Calculations on Si solute at the bcc Mo Σ3 (110) twist boundary (1.19 solute atoms per nm²) with GGA-PBEsol (remark: the same calculation in r2SCAN missed its lab check) yield a most negative segregation energy among the sites, from the most stable site in bulk Mo (negative = attractive) of -0.11 eV.

Calculations on the reaction C2H5* → H* + C2H4(g) (β-hydride elimination; the group's β H atom goes to the Si atom that bore the alkyl) at the two atoms of one dimer (Si-C2H5 and Si-H) on 2×1-reconstructed Si(001), otherwise H-terminated (2.36 nm² cell) with rev-vdW-DF2//r2SCAN+rVV10 (remark: not checked against measurements) yield a reaction energy ΔE_r to the isolated products of 1.53 eV, a reaction energy, final state = products on the surface before desorption of 1.39 eV and an energy of desorption of the gaseous product of 0.14 eV.

With B3LYP-D4/C-PCM, we obtain for transition state 2 for aqueous-phase rupture of the Si–N bond by H₂O with HF assistance in a SiF3-N(SiH3)2 cluster representing silicon nitride (3 further explicit waters, etchant at 1 mol/L, associative path; at this point: H transfer) an interatomic distance r(Si-N) for the bond to the departing group of 1.810 Å and a modulus of the imaginary frequency ω_i of 824 1/cm.

With harmonic transition-state theory on optB88-vdW//rev-vdW-DF2, we obtain for the NH3* + Cl* → NH2* + HCl* step on the (211) surface of Rh (remark: the same calculation in rev-vdW-DF2 missed its lab check on barriers; only an estimate, as no saddle converged; a reactant or product has no intact minimum) a log10 of the site-normalized forward rate constant in s⁻¹ at unit coverages, 200 °C of -6.0, a log10 of the site-normalized forward rate constant in s⁻¹ at unit coverages, 300 °C of -2.9 and a log10 of the site-normalized forward rate constant in s⁻¹ at unit coverages, 400 °C of -0.7.

With r2SCAN+rVV10, we obtain for a gain peak (mostly the N-H stretch of weakly hydrogen-bonded NH bonded to two Si) in the infrared difference spectrum (after less before, reacting groups only, field normal to the surface, 20 cm-1 line width) of the step N-H* + MoF6 → N-MoF5* + HF on β-Si3N4(0001) with NH2 and NH coverages of 6.0 and 6.0 nm⁻² (1.5 nm² cell) (remark: such values missed their lab check in r2SCAN+rVV10; the product may have lower forms) a wave number (harmonic) of 3452 1/cm.

Calculations on As incorporated on the W sublattice in monoclinic WO3 [P21/c] with r²SCAN (remark: this charge state isn't settled) yield an As–O nearest-neighbour bond length for charge +3 of 1.67 Å, an As dopant offset from the lattice site at q = +3 of 0.63 Å, an As–O nearest-neighbour bond length for charge +2 of 1.69 Å, an As dopant offset from the lattice site at q = +2 of 0.76 Å, an As–O nearest-neighbour bond length for charge -1 of 1.74 Å and an As dopant offset from the lattice site at q = -1 of 0.04 Å.

Calculations on an O atom (bonded to 1 In and 2 Ga at 1.83 to 2.14 Å) in amorphous InGaZnO4 of low density (5.24 g/cm³) (defect-free, quenched sample 4) with r²SCAN (remark: such values missed their lab check; a learned potential made the glass) yield a C_Q(¹⁷O) of 3.79 MHz and an asymmetry parameter of the nuclear quadrupole interaction of 0.24.

With RPBE//rev-vdW-DF2, we obtain for the reaction 5 Al(CH3CH(CH2)CH3)3(g) + 2 Co(CO)3(NO)(g) → Co2Al5(s) + 15 CH3C(CH2)CH3(g) + 6 CO(g) + 15/2 H2(g) + 2 NO(g) (remark: this method missed its lab check, putting depositions too far uphill) a reaction energy (electronic) of 10.90 eV, a reaction free energy ΔG(T = 200 °C, p_i = 1 bar for each gas) of -7.77 eV, a reaction free energy ΔG(T = 300 °C, p_i = 1 bar for each gas) of -11.12 eV and a reaction free energy ΔG(T = 400 °C, p_i = 1 bar for each gas) of -14.47 eV.